Simulation summary

Crystal, Symmetry, Method, Result
RbZn2(BO3)Cl2, "R32, #155", r²SCAN, hole mass (in the ab plane) 1.5 m_e
Li2PbNpCl8 (lithium lead neptunium chloride), "P-1, #2", r²SCAN+rVV10, hole mass (at 4° from c) 1.1 m_e; hole mass (at 21° from [1−10]) 5.0 m_e; hole mass (at 17° from [110]) 21 m_e
La2CuCoO6 (lanthanum copper cobalt oxide), "R-3, #148", r²SCAN+U, hole mass (in the ab plane) 0.65 m_e; hole mass (along c) 0.71 m_e
SbAsO4, "P2_1/m, #11", r²SCAN+rVV10, hole mass (along b) 0.48 m_e; hole mass (at 4° from c) 1.2 m_e; hole mass (at 4° from the normal to the bc plane) 8.0 m_e
KNa2HfF8, P2/m, r²SCAN, hole mass (along a) 11 m_e
RbNiAsBr6, P312, r²SCAN+U+rVV10, hole mass (in the ab plane) 5.5 m_e; hole mass (along c) 21 m_e
La2MoN4 (lanthanum molybdenum nitride), "P2_1/c, #14", r²SCAN, hole mass (at 27° from the normal to the bc plane) 1.0 m_e; hole mass (along b) 1.4 m_e; hole mass (at 6° from [10−1]) 9.6 m_e
NaBa2Fe2N3 (sodium barium iron nitride), "C2/c, #15", r²SCAN, hole mass (at 5° from [101]) 0.46 m_e; hole mass (along b) 4.2 m_e; hole mass (along [10−1]) 17 m_e
Rb2BaH4 (rubidium barium hydride), "I-42d, #122", r²SCAN, hole mass (in the ab plane) 4.3 m_e; hole mass (along c) 1.8 m_e
CdRhIO6, "P-31c, #163", r²SCAN, hole mass (in the ab plane) 3.9 m_e; hole mass (along c) 6.3 m_e
KIBr4, "I4/mcm, #140", r²SCAN+rVV10, hole mass (in the ab plane) 13 m_e; hole mass (along c) 5.0 m_e
Na2CeBr6 (sodium cerium bromide), "R-3, #148", r²SCAN+rVV10, hole mass (in the ab plane) 5.9 m_e; hole mass (along c) 2.1 m_e